1. BaTi6Ta3C6O6 in C2/m: r2SCAN density 6.83 g/cm³, energy above competing phases 40 meV/atom, cohesive energy 7.26 eV/atom, states at Fermi level 0.17 per eV per atom
2. GeHfTe in #129: HSE06, intrinsic part, bands filled at 300 K spin Hall conductivity in HSE06 -270 ħ/e S/cm, spin Hall conductivity in HSE06 with the spin along its own flow 163 ħ/e S/cm
3. In17NbS36Sb6 in #6: HSEsol volume 23 Å³ per atom
4. GaIMgO6 in #150: r2SCAN computed least direct gap 3.10 eV, computed band gap with spin-orbit coupling 3.02 eV
5. Cu2Te4W in #50, neutral V(Cu) defect, Cu-rich chemical potentials: r²SCAN+rVV10 formation energy 1.1 eV
6. BeTe4Zn3 in #156, H(i) defect: the study of a defect (r²SCAN+rVV10, against HSE06's band edges) defect's formation energy in mid-gap, under the growth that favours it 0.91 eV
7. Ga20O40PdSn4 in #12: r²SCANh computed band gap with spin-orbit coupling 3.15 eV, density 5.87 g/cm³, energy above competing phases 10 meV/atom
8. ZnMo3F20 in P-1, (021) surface: r²SCAN+U+rVV10 (remark: about 0.8 eV more on a face of like energy) semilocal ionisation energy 9.32 eV, semilocal electron affinity 6.89 eV
9. Pb12Ti11MoO35F in P4mm: r2SCAN density 7.84 g/cm³, energy above competing phases 22 meV/atom, cohesive energy 5.67 eV/atom, states at Fermi level 0.00 per eV per atom
10. P6Si7Zn3 in #217: r2SCAN net magnetic moment 0.0 μB per atom
11. kusachiite (Bi2CuO4), (001) slab: r²SCAN+U+rVV10 ionization potential 5.2 eV
12. NiO4SnZn in #74: r²SCAN+U volume 11 Å³ per atom
13. BaBeO2 in #122: r2SCAN shear modulus 38 GPa, Young's modulus 104 GPa
14. CrGa3N4O8Zn8 in #1: r2SCAN net magnetic moment 0.0 μB per atom
15. CuGe4Ni3 in #6: r2SCAN formation energy -0.1 eV per atom
16. Ba7Pt5 in #12: r2SCAN bulk modulus 32 GPa
17. MgOsB2 in Pnma, (101) surface: r2SCAN work function 3.6 eV
18. (331)-oriented HfPd7 surface in #225: r2SCAN surface energy 1.8 J/m²
19. TaS2 in P63/mmc: r2SCAN bulk modulus 40 GPa
20. Ni4VW3O16 in P2, neutral O vacancy, O-rich: r2SCAN formation energy 0.6 eV
21. CaCu3Pt3O8 in R3: r2SCAN net magnetic moment 0.0 μB per atom
22. Ir2Pd in #164: LDA net magnetic moment 0.0 μB per atom
23. Y2CoAl in P63/mmc: r2SCAN bulk modulus 46 GPa
24. (100)-oriented CaCoSi2 surface in #11: r2SCAN (remark: on (100), nearest to Ca and Si) barrier to splitting gaseous NH3 in r2SCAN 0.07 eV, barrier to splitting adsorbed NH3 in r2SCAN 0.94 eV, transition-state energy for splitting NH3 in r2SCAN 0.07 eV, energy of NH3's fragments side by side in r2SCAN -1.09 eV